Computed values

DFT (r2SCAN) predicts that Ca2Cu3Ir [No. 166] has an absolute value of eQV_zz/h at the copper nucleus of 37.5 MHz and a frequency of the uppermost Cu NQR line of 18.9 MHz.
r²SCAN+rVV10 predicts that BiTeU [No. 129] has a plasma frequency of 3.98 eV, an RMS Fermi velocity of 5.60 ×10⁵ m/s, a product of resistivity and mean free path of 30.2 ×10⁻¹⁶ Ω m², a plasma frequency along the direction where it is lowest of 0.65 eV, a ħω_p (max) of 4.85 eV and a ρλ product along the best axis of 21.4 ×10⁻¹⁶ Ω m².
hybrid DFT (HSE06) predicts that Cu3O12Te2Zn3 [No. 199] has a calculated direct band gap of 3.08 eV and a calculated band gap in the presence of spin-orbit coupling of 2.89 eV.
r²SCAN+rVV10 shifted to the HSE06 gap gives BiCl6CuTl2 [No. 107] a zero-frequency electronic refractive index of 2.28, an electronic part of the relative permittivity (εel) of 5.20, a real refractive index (589 nm) of 2.48, a birefringence in the long-wavelength limit of 0.008, a birefringence at a wavelength of 589 nm of 0.013 and a photon energy at which the direct absorption coefficient reaches 1 μm⁻¹ of 3.04 eV.